Calculated properties

crystal & system & theory & remark & ΔE‡ (from the adsorbed state) [eV] & ΔE$_{TS}$ (vs. separated reactants) [eV] & ΔE$_{rxn}$ (separated reactants → adsorbed products) [eV] & E(separated products) − E(separated reactants) [eV] & energy cost of desorbing the volatile by-product [eV] \\
\hline
a-HfO$_{2}$ (6.7 OH/nm²) & reaction C3H9OSi* + H2O → C3H10OSi + OH* at a full inhibitor layer of methoxytrimethylsilane (bound by SiMe3(OMe) + H* → SiC3H9* + CH4O; 2.5 per nm²), slab cell with a surface area of 1.19 nm² & optB88-vdW//r²SCAN+rVV10 & r2SCAN+rVV10 missed its lab check on layers' densities and losses; one patch of a glass that a learned potential made & 1.07 & 0.12 & -0.14 & 0.59 & 0.74 \\